Crystal	Space group	Case	Method	Result
rhombohedral CdK₂GeCl₆	R3, No. 146	-	PET-OMat-S (machine-learned potential)	average volume per atom 29 Å^3/atom
tetragonal digallium pentatelluride	I4/m, No. 87	+1.5% uniaxial strain along [100]	r²SCAN	elastic strain energy 0.822 meV per atom; uniaxial stress (+ tensile, − compressive) 0.537 GPa
rhombohedral Pb₅Se₄Te	R3̄m, No. 166	-	HSE	theoretical lowest direct bandgap 0.862 eV
trigonal Cu₃O	P3̄1m, No. 162	at 3 GPa	r²SCAN-L	average DOS within approximately ±0.2 eV of the Fermi level 0.224 states/eV per atom